Relaxed structures from a DFT study of the gas-phase ligand exchange SiH2I2 + Al(C2H5)3 → SiH2ICH2CH3 + Al(C2H5)2I

They can include metastable forms and fragments. Learned potentials proposed many of the starting structures.

The products' complex (1 Al, 6 C, 17 H, 2 I and 1 Si atoms, singlet), relaxed in ωB97X-D3(BJ):
27
pbc="F F F"
I 2.02 2.142 0.511
Si 0.079 1.091 -2.719
H 1.36 1.816 -2.811
H -0.361 0.629 -4.058
I 0.575 -1.039 -1.568
Al 0.919 -0.054 1.043
C 2.12 -1.469 1.654
H 2.222 -1.353 2.75
H 1.612 -2.443 1.517
C 3.51 -1.494 1.003
H 4.147 -2.305 1.396
H 4.044 -0.545 1.166
H 3.444 -1.633 -0.089
C -1.275 1.97 -1.804
H -1.438 2.92 -2.345
H -0.892 2.248 -0.81
C -2.576 1.166 -1.706
H -2.424 0.227 -1.151
H -3.356 1.738 -1.179
H -2.968 0.905 -2.702
C -0.937 0.099 1.641
H -0.897 0.508 2.669
H -1.474 0.863 1.054
C -1.711 -1.227 1.638
H -2.737 -1.122 2.031
H -1.798 -1.645 0.62
H -1.207 -1.993 2.251

The reactants' complex (1 Al, 6 C, 17 H, 2 I and 1 Si atoms, singlet), relaxed in ωB97X-D3(BJ):
27
pbc="F F F"
I 1.382 -3.648 -0.602
Si -0.974 -3.23 -0.479
H -1.505 -2.834 -1.794
H -1.662 -4.415 0.069
I -1.408 -1.412 1.078
Al 0.292 0.539 -0.257
C 2.061 0.115 0.504
H 2.612 1.078 0.488
H 2.614 -0.54 -0.194
C 2.127 -0.47 1.923
H 1.699 -1.485 1.96
H 1.558 0.14 2.645
H 3.16 -0.544 2.306
C -0.12 -0.003 -2.107
H 0.554 0.589 -2.758
H 0.187 -1.048 -2.291
C -1.574 0.219 -2.546
H -1.763 -0.079 -3.592
H -2.283 -0.347 -1.916
H -1.863 1.279 -2.454
C -0.727 2.046 0.503
H -1.795 1.947 0.234
H -0.389 2.962 -0.022
C -0.579 2.25 2.018
H -0.927 1.369 2.587
H -1.151 3.115 2.396
H 0.474 2.407 2.303
